First-principles data

A Zn atom (bonded to 5 O; 2.34 Å from the defect) at interstitial H (charge +1; as a hydroxyl; nearest metals Zn at 2.3 Å, Ga at 2.4 Å, Zn at 2.8 Å, In at 3.0 Å and Ga at 3.1 Å) in amorphous InGaZnO4 was studied in HSE06 on r2SCAN geometries (remark: such values missed their lab check; a learned potential made the glass; the structure isn't a minimum in HSE06; includes a lasting rearrangement of the glass), where its quadrupole coupling C_Q of ⁶⁷Zn equals -12.1 MHz.